Calculated properties

DFT-PBEsol gives C4NNa4P3 [Fmm2] (remark: doubtful: the cell and its end members may not have kept one structure) a mixing enthalpy with respect to Pmmn NaCN and Pmmn NaCP of 46.60 meV/atom.